Calculated properties

According to the study of doping limits (r²SCAN, against HSE06's band edges), sodium metastannate (space group C2/m) has a depth of the n-type pinning level below the bottom of the conduction band of -0.50 eV.
According to the study of doping limits (r²SCAN+rVV10, against HSE06's band edges), ordered ZnTe0.5Se0.5 (space group R3m) has a depth of the n-type pinning level below the bottom of the conduction band of -0.16 eV, a p-type doping limit above the VBM of -0.70 eV and a larger of the n-type and p-type doping limits of -0.16 eV.